First-principles data

Ti4CoAlN2 (P-6m2); DFT-r2SCAN; lattice constant a: 2.951 Å; lattice constant c: 13.06 Å; density: 5.148 g/cm³; mean distance to the nearest neighbour: 2.230 Å; shortest distance from N to its first shell of neighbours: 2.074 Å; longest distance from N to its first shell of neighbours: 2.096 Å
Pb4Sn2P2O13 (Imm2, orthorhombic), at the lattice parameters of Pb4Sn2Sb2O13; optB88-vdW; hole mass (harmonic mean over directions): 1.284 m_e